Crystal & Case & Theory & Remark & Result \\
\hline
freestanding (100)-oriented antipolar Pbca HfO$_2$ thin film with a thickness of 6 cation layers & indexed with a = 10.0 Å, b = 5.2 Å, c = 5.0 Å, coverage of 1 NH$_3$ per 26 Å² on each surface & r2SCAN+rVV10 & not checked against measurements & interlayer relaxation between cation layers 1 and 2 relative to the bulk (numbered from the surface, averaged over both faces) -1.8 %; interlayer relaxation between cation layers 2 and 3 relative to the bulk (numbered from the surface, averaged over both faces) 0.1 %; interlayer relaxation between cation layers 3 and 4 relative to the bulk (numbered from the surface, averaged over both faces) -0.1 % \\
slab model of the orthorhombic Pca21 ZrO$_2$ (001) surface (free-standing, 6 cation layers) & polar axis along c, 1×2 cell, OH⁻ added to the positive face and H⁺ to the negative face, 2 of each per 53 Å² cell & r2SCAN+rVV10 & not checked against measurements & cation interlayer relaxation Δd_1,2 vs. bulk (counted from the P+ surface) -4.4 %; cation interlayer relaxation Δd_2,3 vs. bulk (counted from the P+ surface) -0.3 %; cation interlayer relaxation Δd_3,4 vs. bulk (counted from the P+ surface) -0.6 %; cation interlayer relaxation Δd_4,5 vs. bulk (counted from the P+ surface) 0.6 %; cation interlayer relaxation Δd_5,6 vs. bulk (counted from the P+ surface) 1.1 % \\